[r2SCAN+rVV10] BaCuScTe3 (Cmcm), (0 1 1) surface plane, top layer Cu, then 2 Te, from the bulk band edges: VBM depth below vacuum = 4.82 eV
[r2SCAN with HSE06 band edges] BiGaTeO6 (P312), Bi vacancy, growth conditions giving the lowest defect formation energy: defect formation energy at the valence band maximum (q = +1) = 6.17 eV, defect formation energy at the valence band maximum (q = -2) = 7.57 eV, defect formation energy at the valence band maximum (q = -3) = 8.30 eV
[r2SCAN+rVV10] Pb4BiO4(PO4) (P-1): enthalpy of formation = -1.69 eV atom⁻¹
[r²SCAN] BaSi6N8 (Imm2), (1 1 0) surface plane, top layer a half layer of Ba, then N: average surface energy of the two slab faces = 1.87 J/m2, position of filled surface states above the valence band edge = 0.11 eV, lowest empty surface level below the bottom of the conduction band = 0.58 eV, average isotropic surface stress (positive = tensile) = -0.8 N/m
[r²SCAN] Gd2ZnO4 (C2/m), (3 1 1) surface plane, top layer Gd2ZnO, then 3 O: calculated surface band gap = 3.31 eV
[r²SCAN] type-II clathrate CsNa2Si17, (1 0 0) surface plane, top layer 2 Si, then 4 Si: WF = 3.81 eV
[r2SCAN+rVV10] C12H12Br2HgN2 (P-1): volume per atom = 11.3 Å3/atom
[r²SCAN] Sc7Si2Te2 (Imm2): density of states at the Fermi energy including spin-orbit interaction = 0.59 per eV per atom